crystal  symmetry  system  method  remark  result
Nb5Ta  F-43m, No. 216  -  optB88-vdW  -  volume 19.0 A^3/atom
Ba2N2Ni  I4/mmm, No. 139  -  HSE06  -  volume 21.5 A^3/atom
BiIn3Mg12  P4/mmm, No. 123  neutral carbon interstitial, vs. pure elements, 32 atoms/cell  r²SCAN  doubtful  formation energy E_f 0.19 eV
Ba3WO6 (tribarium tungstate)  C2/m, No. 12  selenium atom occupying an oxygen lattice site (3-fold site), 1/24 substitution  PBEsol  -  ΔE_sub 2.66 eV